Calculated properties

DFT (PBEsol) run on tetragonal MgZnPb₂As₄ (magnesium zinc lead arsenide) (space group I4̄, no. 82), [100] axis strained uniaxially by +1.2% finished: volume = 27.7 Å³ per atom
optB88-vdW run on orthorhombic PbS₂ (lead sulfide) (space group Pnnm, no. 58) finished: theoretical band gap = 0.64 eV
MACE-MPA-0 (machine-learned potential) run on monoclinic ZnPt₂Si₂ (zinc platinum silicide) (space group C2/m, no. 12) finished: volume = 16.3 Å³ per atom
hybrid DFT (HSE06) run on tetragonal Nb-Ni compound Nb₂Ni (space group I4/mcm, no. 140) finished: volume = 15.4 Å³ per atom